The reaction Cl* + H* → HCl(g) (recombinative desorption) at neighbouring atoms of two dimers in one row (Ge-Cl and Ge-H) on otherwise uncovered Si₀.₅Ge₀.₅(001)-2×1, commensurate with the silicon lattice at −2.0% strain (2.36 nm² cell) was studied in HSE06-D3(BJ)//r2SCAN+rVV10 (remark: not checked against measurements; one random arrangement of the alloy), where its energy of reaction to the separated products equals 1.67 eV, its E_rxn, adsorbed final state, no desorption equals 1.20 eV and its E_des of the gaseous product equals 0.48 eV. Within optB88-vdW//rev-vdW-DF2, MoOCl₄* + BH₂* → MoOCl₃* + BH₂Cl* on Mo(110) (remark: this method puts whole depositions too far uphill) is found to have a reaction energy with each species adsorbed separately of -0.15 eV. The reaction Mo(CO)6 → Mo(CO)5* + CO at a full inhibitor layer of iodoethane (bound by EtI + H* → C2H5* + HI; 4.5 per nm²) on amorphous Al₂O₃ with 7.2 OH/nm² (1.11 nm² cell) was studied in ωB97M-V//r2SCAN+rVV10 (remark: not checked against measurements; one patch of a glass that a learned potential made; the slab has a lower form), where its energy of the adsorbed products relative to the separated reactants equals 1.12 eV and its reaction energy including product desorption, relative to the separated reactants equals 1.14 eV. Within optB88-vdW//rev-vdW-DF2, the reaction PF* → F* + P* on Al/Rh-terminated RhAl(110) (remark: not checked against measurements) is found to have a reaction energy with each species adsorbed separately of -0.15 eV. Within RPBE//rev-vdW-DF2, SiCl₃(a) → SiCl₂(a) + Cl(a) on NiSi(111)-Ni/Si (remark: not checked against measurements) is found to have a reaction energy with each species adsorbed separately of -0.58 eV. Within r2SCAN+rVV10//rev-vdW-DF2, the reaction RuH(PF2)* → RuH* + PF2* on Ru(0001) (remark: this method puts whole depositions too far uphill) is found to have a reaction energy with each species adsorbed separately of 0.08 eV. SiHF₂* → SiF₂* + H* on the Si-terminated NiSi₂(111) surface was studied in RPBE//rev-vdW-DF2 (remark: not checked against measurements), where its reaction energy with each species adsorbed separately equals 0.23 eV. Within rev-vdW-DF2, the reaction CH2C* → CHC* + H* on Si-terminated ZrSi2(021) (axes c < a < b) (remark: not checked against measurements) is found to have a reaction energy with each species adsorbed separately of -0.01 eV. Within optB88-vdW//rev-vdW-DF2, the reaction of adsorbed cyclo[C(CHCH)CHCHCHCH] with adsorbed O to adsorbed cyclo[C(CHC)CHCHCHCH] and OH on Ir(111) (remark: not checked against measurements) is found to have a reaction energy with each species adsorbed separately of 0.35 eV. Within rev-vdW-DF2, the reaction MoH2Cp2* → MoHCp2* + H* on Si-terminated tetragonal MoSi2(112) (remark: this method puts whole depositions too far uphill) is found to have a reaction energy with each species adsorbed separately of -0.91 eV. The etch step (*N)2SiF2 + H2(g) → (*N)SiHF2 + *NH (H2 breaking the Si-N back bond; once the site has reacted with 1 HF; the site also has a dative bond to *NH2) on β-Si₃N₄(0001) surface with 6.0 NH₂ and 6.0 NH groups per nm² (1.50 nm² cell) was studied in ωB97M-V//r2SCAN+rVV10 with a CCSD(T) cluster correction (remark: not checked against measurements; other bonds change too), where its reaction energy referenced to the separated reactants equals -0.11 eV. Within rev-vdW-DF2, the surface reaction CCN_ads → CN_ads + C_ads over Rh(111) (remark: not checked against measurements) is found to have a reaction energy with each species adsorbed separately of -0.09 eV. the elementary step *HCHO → *CH₂ + *O over Sc/Si-terminated ScSi(010) (lattice parameters ordered c < a < b) was studied in optB88-vdW//rev-vdW-DF2 (remark: not checked against measurements; the program warned about an electronic state), where its reaction energy with each species adsorbed separately equals -0.69 eV. Within RPBE//rev-vdW-DF2, BHOH(a) → BH(a) + OH(a) on the tungsten (110) surface (remark: not checked against measurements) is found to have a reaction energy with each species adsorbed separately of 0.14 eV. Within optB88-vdW//r2SCAN+rVV10, the reaction O-[C4H12NSi]* + Hf(MeCp)2Me(OMe) → O-Hf(MeCp)2(OMe)* + [C4H12NSi]Me (Hf(MeCp)2Me(OMe) = methoxo(methyl)bis(methylcyclopentadienyl)hafnium) at a full inhibitor layer of bis(dimethylamino)dimethylsilane (bound by SiMe2(NMe2)2 + H* → SiC4H12N* + C2H7N; 2.1 per nm²), less one molecule per cell, on amorphous SiO₂ with 4.1 OH/nm² (1.45 nm² cell) (remark: not checked against measurements; one patch of a glass that a learned potential made; the reference layer relaxed to a lower form; the slab has a lower form) is found to have an energy of the adsorbed products relative to the separated reactants of -0.43 eV and a reaction energy including product desorption, relative to the separated reactants of -0.34 eV. Within optB88-vdW//rev-vdW-DF2, the reaction CHNH* → CH* + NH* on Si-terminated IrSi(011) (axes b < a < c) (remark: not checked against measurements) is found to have a reaction energy with each species adsorbed separately of 1.54 eV.